At the RPBE level, diffusion of the pair of substitutional Sn and a vacancy on Si sites along the Σ11 (113)[1-10] symmetric tilt grain boundary in fluorite NiSi2 (remark: not checked against measurements) shows a segregation energy from the same defect in bulk NiSi2 (negative if bound) of -1.53 eV.

At the RPBE level, diffusion of the Ni self-interstitial along the coincidence interface of Si-terminated NiSi2(111) with O-terminated α-quartz SiO2(0001) (7:4 surface unit cells, twist angle 19.1°, in-plane strain in SiO$_{2}$ of 2.4% and 2.4%) (remark: the same calculation in r2SCAN missed its lab check; an idealized interface) shows a segregation energy from the same defect in bulk NiSi2 (negative if bound) of -1.41 eV.